orthorhombic SrCaCdAsSb [Cmc2<sub>1</sub>, no. 36], -1% uniaxial strain along [100] by r²SCAN => computed minimum vertical band gap 0.930 eV
cubic LiTiRhPb [F-43m, no. 216], +1% uniaxial strain along [001] by HSE06 => computed band gap 1.4 eV
WPdSi2 [P4/mmm] by PET-OMAD-S (machine-learned potential) (remark: without LO-TO splitting) => maximum zone-center phonon frequency (no LO-TO splitting) 331 cm⁻¹
tetragonal Pt<sub>2</sub>PdGa [P4/mmm, no. 123] by r²SCAN => formation energy from the elements -0.4 eV atom⁻¹
trigonal K<sub>2</sub>SnSTe<sub>2</sub> [P3m1, no. 156] by r²SCAN => V/N 33 Å³/atom
monoclinic NaHSe [P2<sub>1</sub>/m, no. 11] by CAM-B3LYP => computed minimum vertical band gap 6.274 eV, polycrystalline shear modulus in the Voigt-Reuss-Hill approximation 5.91 GPa, VRH Young's modulus 15.92 GPa, Voigt-Reuss-Hill Poisson ratio ν<sub>VRH</sub> 0.347, polycrystalline P-wave velocity 2.964 km/s, aggregate shear-wave velocity V<sub>S</sub> 1.433 km/s
rhombohedral Ru<sub>2</sub>CoCu [R-3m, no. 166] by r²SCAN => computed band gap 0.0 eV
tetragonal Ti<sub>2</sub>Ag [I4/mmm, no. 139], -2% uniaxial strain along [100] by GGA-PBEsol => lowest zone-center optical phonon frequency (negative if imaginary) 128.2 cm⁻¹